Simulation summary

W at the symmetric tilt GB in hcp Ru with boundary plane (112̄4) and tilt axis [11̄00], GB solute coverage = 1.55 atoms nm⁻² by PBEsol (remark: the same calculation in r2SCAN missed its lab check) => most negative segregation energy among the sites, from the most stable site in bulk Ru (negative = attractive) -0.13 eV